First-principles data

product-side complex of the gas-phase protolysis Sb(N(CH$_{3}$)$_{2}$)3 + HCOOH = Sb(N(CH$_{3}$)$_{2}$)2(HCOO) + HN(CH$_{3}$)$_{2}$, singlet / ωB97M-V//ωB97X-D3(BJ) (remark: not checked against measurements) / enthalpy at 298 K with respect to the infinitely separated reactants -84.4 kJ/mol